According to r2SCAN meta-GGA, Ba4SrHf5O15 (barium strontium hafnium oxide) (space group R-3m) has a bulk modulus B_0 of 172 GPa.
According to r2SCAN meta-GGA, a (101)-oriented surface of intermetallic Mn3Fe13 (space group Amm2) has a surface energy per unit area of 2.38 J m⁻².